Within scalar-relativistic PBE0, a neutral Ge atom interacting with a neutral Sr atom in vacuum (lowest electronic state found, relative to the separated-atom limit) (remark: not checked against measurements) is found to have an interatomic potential energy U(r) at r = 0.3 Å of 7839.7 eV, an interatomic potential energy U(r) at r = 0.35 Å of 5276.1 eV, an interatomic potential energy U(r) at r = 0.4 Å of 3680.1 eV, an interatomic potential energy U(r) at r = 0.45 Å of 2620.8 eV, an interatomic potential energy U(r) at r = 0.5 Å of 1927.6 eV and an interatomic potential energy U(r) at r = 0.6 Å of 1080.2 eV.

Within GGA-PBEsol, the band of the O-H stretch of hydrogen-bonded OH bonded to Si (the higher in wavenumber of 2 such; one mode per cell) at the reacting site after the step O-H* + SiMe2(NMe2)2 → O-SiMe(NMe2)2* + CH4 on low-cristobalite SiO2(101) (single-silanol coverage: 4.9 nm⁻²) (lateral cell size 1.6 nm²) (remark: such values missed their lab check in r2SCAN+rVV10; the product may have lower forms) is found to have a harmonic vibrational wavenumber ν̃ of 3324 1/cm.

Within transition-state theory on RPBE//r2SCAN+rVV10, the reaction PH3(g) + CH3* → PH2* + CH4(g) (exchange with a surface group; the molecule's H atom bonds to the surface group's C atom, and the rest of the molecule stays on the surface) at a surface Ga atom on otherwise bare GaP(001)(2×4) mixed-dimer surface (H bonded to a neighbouring P, A = 2.36 nm² per cell) (remark: not checked against measurements) is found to have a log10 r (r in s⁻¹ per free site), from the gas phase at 1 Torr and 400 °C of -11.2, a log10 r (r in s⁻¹ per free site), from the gas phase at 1 Torr and 550 °C of -8.7 and a log10 r (r in s⁻¹ per free site), from the gas phase at 1 Torr and 700 °C of -7.0.

Within one-shot HSE06 on r2SCAN+rVV10 orbitals and geometries, a free-standing wurtzite (P6_3mc) AlN(10-10) slab with 6 cation layers ((2×1) surface cell of 31 Å², 2 HCl adsorbed per side) (remark: not checked against measurements; sensitive to the arrangement of H; the k-mesh can miss a band edge) is found to have an ionization energy averaged over both surfaces of 7.69 eV, an E_ea averaged over the two sides of 3.15 eV and a calculated energy gap (counting any surface states) of 4.54 eV.